| Compound | Space group | Case | lab value | Theory | Remark | Electron affinity [eV] |
|---|---|---|---|---|---|---|
| InBi₂SbTe₆ | Pm | 2D sheet, layer number N = 1 | - | DFT (LDA) | doubtful | 5.03 |
| Si₃H | - | 2D sheet, bromine replacing the outermost hydrogen | - | DFT-PBEsol | - | 4.54 |
| YNaF₄ | - | (112̄0) slab, ~8 Å thick ({110} of the parent cubic lattice) | - | DFT-PBE | - | 1.14 |
| Sr₄As₂O | I4/mmm | (100) slab, film thickness 9.7 Å | - | DFT-PBE | - | 2.12 |
| Ta2O5 | Pmmn | (010) surface, 13.0 Å film | Ta2O5 (phase not stated): electron affinity = 3.2 eV | DFT-PBEsol | - | 4.75 |
| BaNCSCl | P2₁/m | (010) slab, film thickness 9.3 Å | - | DFT (r2SCAN) | - | 1.42 |
| Al₆C₃SeS₂ | - | (101̄0) slab, t_film ≈ 10 Å, surface ∥ parent {11-20}_hex, In replacing the outermost Al | - | HSE06@PBE | - | 3.31 |
| rutile HfO₂ | - | (001) slab, film thickness 6.4 Å | HfO2 (phase not stated): electron affinity = 2.5 eV | revPBE | - | 1.89 |
| BN | P-6m2 | sheet, 1 layer | BN (cubic, F-43m): electron affinity = -0.3 eV | rev-vdW-DF2 | - | 1.68 |
| InTaS2Se2 | Pm | sheet, 1 layer | - | DFT (r2SCAN) | doubtful | 5.40 |
| MgCdAsCl | P3m1 | (11-20) surface, 8.8 Å film | - | DFT-PBEsol | doubtful: the cells may differ in a second way, such as a distortion that only some of them made, so their differences needn't come from the stated change | 5.00 |
| WTe₂ | R3m | 2D sheet, N = 2 layers | - | DFT (LDA) | doubtful | 3.89 |
| ScN | - | (001) film, about 11 Å thick, with In for the outermost Sc | - | hybrid DFT (HSE06) | - | 3.20 |
| TiSiO₄ | Cmmm | (100) slab, film thickness 6.2 Å | - | DFT-PBEsol | - | 4.62 |
| 2H-CuGaO2 | P63/mmc | (10-10) surface, 7.6 Å film | - | B3LYP+D4 | - | 3.31 |
| HgZnSeTe | R3m | (112̄0) slab, film thickness 4.3 Å | - | DFT-PBEsol | - | 3.63 |